First-principles data

Calculations on an O atom (bonded to 2 In and 1 Zn; 3.17 Å from the defect) at interstitial H (charge +1; as a hydroxyl; nearest metals Zn at 2.5 Å, Zn at 2.5 Å, In at 2.7 Å, Ga at 3.0 Å and Ga at 3.0 Å) in InGaZnO4 quenched into the amorphous state at 270 K ps⁻¹ with HSE06 on r2SCAN geometries (remark: such values missed their lab check; a learned potential made the glass) yield a quadrupole coupling C_Q of ¹⁷O of 5.48 MHz.
With HSE06 on r2SCAN geometries, we obtain for an O atom (bonded to 2 In, 1 Ga and 1 Zn at 1.83 to 2.49 Å) in amorphous In-Ga-Zn oxide (In:Ga:Zn = 3:1:2) (defect-free, quenched sample 3) (remark: such values missed their lab check; a learned potential made the glass) a quadrupole coupling C_Q of ¹⁷O of 3.65 MHz.
With HSE06 on r2SCAN geometries, we obtain for an O atom (neighbours Ga at 1.89 Å (which has 5 O), Ga at 2.07 Å (5 O), In at 2.09 Å (5 O), In at 2.22 Å (6 O); 3.97 Å from the defect) at an O vacancy (charge +2; the missing O was bonded to 2 In and 1 Ga; nearest metals Ga at 2.1 Å, In at 2.4 Å, In at 2.7 Å, Ga at 3.0 Å and Ga at 3.4 Å) in amorphous ternary oxide containing indium and gallium in a mole ratio of 1 to 2 (remark: such values missed their lab check; a learned potential made the glass) a quadrupole coupling C_Q of ¹⁷O of 2.06 MHz and a field-gradient asymmetry η of 0.53.
Calculations on an O atom (neighbours Zn at 1.92 Å (which has 4 O), In at 2.06 Å (6 O), In at 2.13 Å (6 O), In at 2.23 Å (5 O); 3.37 Å from the defect) at an O vacancy holding one H (charge -1; as H on metal; the missing O was bonded to 1 In and 2 Ga; nearest metals Ga at 1.9 Å, In at 2.0 Å, Ga at 2.7 Å, Zn at 3.1 Å and Zn at 3.3 Å) in amorphous oxide with a metal composition of In:Ga:Zn = 2:1:1 with LAK on r2SCAN geometries (remark: such values missed their lab check; a learned potential made the glass; it may ionize in a larger cell; metals trap two of the electrons, and in HSE06 such forms are almost never as stable as charge +1) yield a quadrupole coupling C_Q of ¹⁷O of -1.56 MHz and a field-gradient asymmetry η of 0.39.
Calculations on an O atom (bonded to 4 In; 2.94 Å from the defect) at an O vacancy holding one H (charge -1; as H on metal; the missing O was bonded to 3 In; nearest metals In at 2.1 Å, In at 2.2 Å, In at 2.4 Å, Ga at 2.9 Å and In at 3.5 Å) in amorphous oxide with a metal composition of In:Ga:Zn = 10:1:1 with HSE06 on r2SCAN geometries (remark: such values missed their lab check; a learned potential made the glass; it may ionize in a larger cell; metals trap two of the electrons, and in HSE06 such forms are almost never as stable as charge +1; includes a lasting rearrangement of the glass; the sign means little, as η is near 1) yield a quadrupole coupling C_Q of ¹⁷O of 2.06 MHz.
With HSE06 on r2SCAN geometries, we obtain for an O atom (bonded to 1 In and 2 Ga at 1.86 to 2.23 Å) in amorphous ternary oxide containing indium and gallium in a mole ratio of 1 to 1 (non-defective cell, melt-quench realization 4) (remark: such values missed their lab check; a learned potential made the glass) a quadrupole coupling C_Q of ¹⁷O of 5.91 MHz.
Calculations on an O atom (bonded to 4 In; 3.49 Å from the defect) at interstitial H (charge -1; as H on metal; nearest metals Zn at 1.6 Å, In at 1.9 Å, In at 2.9 Å, Zn at 3.1 Å and In at 3.5 Å) in amorphous In-Zn oxide (In:Zn = 5:1) with r2SCAN (remark: such values missed their lab check; a learned potential made the glass; usually not the lowest form at this charge) yield a quadrupole coupling C_Q of ¹⁷O of 1.39 MHz and a field-gradient asymmetry η of 0.09.
Calculations on an O atom (bonded to 4 In; to 3 In and 1 Zn without the defect; 2.50 Å from the defect) at interstitial H (charge -1; as H on metal; nearest metals Zn at 1.7 Å, In at 2.3 Å, In at 2.4 Å, In at 2.5 Å and In at 3.0 Å) in amorphous In-Ga-Zn oxide (In:Ga:Zn = 4:1:1) with LAK on r2SCAN geometries (remark: such values missed their lab check; a learned potential made the glass; usually not the lowest form at this charge; includes a lasting rearrangement of the glass) yield a quadrupole coupling C_Q of ¹⁷O of -1.53 MHz.
With r2SCAN, we obtain for an O atom (bonded to 2 In, 1 Ga and 1 Zn at 1.81 to 2.31 Å) in amorphous In-Ga-Zn oxide (In:Ga:Zn = 1:3:2) (defect-free, quenched sample 3) (remark: such values missed their lab check; a learned potential made the glass; the sign means little, as η is near 1) a quadrupole coupling C_Q of ¹⁷O of 3.14 MHz and a field-gradient asymmetry η of 0.98.
Calculations on an O atom (bonded to 4 In; 3.89 Å from the defect) at an O vacancy holding one H (charge +1; as H on metal; the missing O was bonded to 4 In; nearest metals In at 2.0 Å, In at 2.1 Å, In at 2.4 Å, In at 2.4 Å and In at 3.7 Å) in amorphous In2O3 with r2SCAN (remark: such values missed their lab check; a learned potential made the glass) yield a quadrupole coupling C_Q of ¹⁷O of -3.04 MHz and a field-gradient asymmetry η of 0.64.
With r2SCAN, we obtain for an O atom (bonded to 2 In, 1 Ga and 1 Zn; to 2 In and 1 Ga without the defect; 3.93 Å from the defect) at an O vacancy holding two H (charge +2; as one H on metal and a hydroxyl; the missing O was bonded to 2 In, 1 Ga and 1 Zn; nearest metals Zn at 2.0 Å, Ga at 2.1 Å, In at 2.5 Å, In at 2.9 Å and Ga at 3.2 Å) in amorphous oxide with a metal composition of In:Ga:Zn = 1:2:1 (remark: such values missed their lab check; a learned potential made the glass) a quadrupole coupling C_Q of ¹⁷O of 3.77 MHz and a field-gradient asymmetry η of 0.17.
With LAK on r2SCAN geometries, we obtain for an O atom (bonded to 1 In, 1 Ga and 1 Zn; 3.25 Å from the defect) at an O vacancy holding one H (charge +1; as H on metal; the missing O was bonded to 3 In and 1 Zn; nearest metals In at 2.1 Å, In at 2.3 Å, Zn at 2.3 Å, In at 2.4 Å and Zn at 3.2 Å) in amorphous oxide with a metal composition of In:Ga:Zn = 4:2:3 (remark: such values missed their lab check; a learned potential made the glass) a quadrupole coupling C_Q of ¹⁷O of 3.60 MHz.